Simulation summary

We ran a dielectric-dependent hybrid + SOC on La0.5Bi0.5Al0.5Lu0.5O3/KTa0.75Nb0.25O3 on SrTiO3(001) (remark: this method failed a lab check: barrier for electrons) and found that its conduction-band edge of KTa$_{0.75}$Nb$_{0.25}$O$_{3}$ above that of La$_{0.5}$Bi$_{0.5}$Al$_{0.5}$Lu$_{0.5}$O$_{3}$ is -1.284 eV. When a Chevrel-phase Mo$_{3}$Te$_{4}$(10$\bar{1}$1)/orthorhombic ScAlN$_{2}$(010) [wurtzite (10-10)] junction is calculated with r2SCAN+rVV10 (remark: this method failed a lab check: work of separation), the W$_{sep}$ is 1.20 J/m2.